Simulation summary

At the optB88-vdW//r2SCAN+rVV10 level, the reaction Hf(NMe2)4 → C8H23HfN4* + H* (by C-H scission; Hf(NMe2)4 = tetrakis(dimethylamido)hafnium) at a full inhibitor layer of pyridine (bound by pyridine → C5H4N* + ½ H2; 4.2 per nm²), less one molecule per cell, on bare Pt(111) (1.67 nm² cell) (remark: not checked against measurements) shows a transition-state energy relative to the separated reactants of 0.04 eV, a transition-state energy relative to the adsorbed state of 1.12 eV, an inhibitor-induced shift in transition-state energy (inhibited minus uninhibited surface, each at its best site) of 2.96 eV and a reaction energy with the products still adsorbed, referenced to the separated reactants of -0.71 eV.

According to rev-vdW-DF2//r2SCAN+rVV10, the reaction [C4H7O2]* + Hf(NMe2)4 → NMe2* + [C4H7O2]Hf(NMe2)3* (Hf(NMe2)4 = tetrakis(dimethylamido)hafnium) at a full inhibitor layer of butanoic acid (bound by nPrCOOH → C4H7O2* + ½ H2; 6.1 per nm²) on clean (111) surface of copper (1.48 nm² supercell) (remark: not checked against measurements; a surface atom is drawn up, over an unknown barrier; from a constrained structure, not a true saddle) has a transition-state energy relative to the separated reactants of 3.24 eV and a transition-state energy relative to the adsorbed state of 3.75 eV.

At the r2SCAN+rVV10 level, the reaction Mo(NtBu)2(NMe2)2 → Mo(NtBu)(NMe2)2* + NtBu* (Mo(NtBu)2(NMe2)2 = bis(tert-butylimido)bis(dimethylamido)molybdenum) at a full inhibitor layer of aniline (bound by aniline → C6H6N* + ½ H2; 2.7 per nm²) on clean (110) surface of tungsten (1.48 nm² supercell) (remark: not checked against measurements; from a constrained structure, not a true saddle) shows a transition-state energy relative to the separated reactants of 4.05 eV, a transition-state energy relative to the adsorbed state of 5.13 eV and an inhibitor-induced shift in transition-state energy (inhibited minus uninhibited surface, each at its best site) of 9.23 eV.

According to r2SCAN+rVV10, the reaction O-H* + Hf(NO3)4 → O-Hf(NO3)3* + HNO3 at a full inhibitor layer of acetic acid (bound by AcOH + OH* → C2H3O2* + H2O; 6.7 per nm²), less one molecule per cell, on a-HfO$_{2}$ (6.7 OH/nm²) (1.19 nm² supercell) (remark: not checked against measurements; a surface atom is drawn up, over an unknown barrier; from a constrained structure, not a true saddle; one patch of a glass that a learned potential made) has a transition-state energy relative to the separated reactants of -0.43 eV, a transition-state energy relative to the adsorbed state of 1.21 eV and an inhibitor-induced shift in transition-state energy (inhibited minus uninhibited surface, each at its best site) of 1.14 eV.